First-principles data

[r2SCAN+U+rVV10] K2LiCrCl6 (P-3m1): VB1–VB2 splitting in the spin channel of the VBM = 0.01 eV
[r2SCAN+U+rVV10] CsWCl6 (C2/c): VB1–VB2 splitting in the spin channel of the VBM = 0.88 eV
[r2SCAN] LaGdO2Cl2 (P4mm): VB1–VB2 splitting in the spin channel of the VBM = 0.00 eV
[r2SCAN+rVV10] C14H6Cl2CuN2O8 (P-1): VB1–VB2 splitting in the spin channel of the VBM = 0.11 eV
[r2SCAN+U] Ca2MnZrO6 (P21/c): VB1–VB2 splitting in the spin channel of the VBM = 0.00 eV
[r2SCAN+U] Sr4Ti3MoO12 (C2/m): VB1–VB2 splitting in the spin channel of the VBM = 0.01 eV
[r2SCAN+U+rVV10] K2CaMnBr6 (R-3): VB1–VB2 splitting in the spin channel of the VBM = 0.00 eV
[r2SCAN+rVV10] KMnAuS2 (Cmme): VB1–VB2 splitting in the spin channel of the VBM = 0.70 eV
[r2SCAN+rVV10] Ba2MnSe3 (Pnma): VB1–VB2 splitting in the spin channel of the VBM = 0.00 eV
[r2SCAN+U] Cs3UCl6 (P21/c): VB1–VB2 splitting in the spin channel of the VBM = 0.00 eV
[r2SCAN+U] RbVF4·2H2O (C2/c): VB1–VB2 splitting in the spin channel of the VBM = 0.00 eV
[r2SCAN] YSc2PuO8 (Cmmm): VB1–VB2 splitting in the spin channel of the VBM = 0.03 eV
[r2SCAN] NaMnSb (P4/nmm): VB1–VB2 splitting in the spin channel of the VBM = 0.00 eV
[r2SCAN+rVV10] Y3In3USe8 (R-3m): VB1–VB2 splitting in the spin channel of the VBM = 0.31 eV
[r2SCAN] CsBa2NpO5 (Immm): VB1–VB2 splitting in the spin channel of the VBM = 0.27 eV
[r2SCAN+U+rVV10] K2NaCrCl6 (Fm-3m): VB1–VB2 splitting in the spin channel of the VBM = 0.00 eV
[r2SCAN+U] Sr3Fe2MoO9 (C2/m): VB1–VB2 splitting in the spin channel of the VBM = 0.00 eV
[r2SCAN+rVV10] Rb3PtO2 (Pnnm): VB1–VB2 splitting in the spin channel of the VBM = 0.00 eV
[r2SCAN] NpTi2O6 (C2/m): VB1–VB2 splitting in the spin channel of the VBM = 0.02 eV
[r2SCAN] RbNi(CN)2Br (I4/mmm): VB1–VB2 splitting in the spin channel of the VBM = 0.20 eV
[r2SCAN+U] CaFeO3 (P-1): VB1–VB2 splitting in the spin channel of the VBM = 0.27 eV
[r2SCAN+U] Y2FeNpO8 (Cmmm): VB1–VB2 splitting in the spin channel of the VBM = 0.02 eV
[r2SCAN+U] Sr2CoWO6 (P21/c): VB1–VB2 splitting in the spin channel of the VBM = 0.00 eV
[r2SCAN+U+rVV10] Cs3CuMn2Cl9 (C2/m): VB1–VB2 splitting in the spin channel of the VBM = 0.21 eV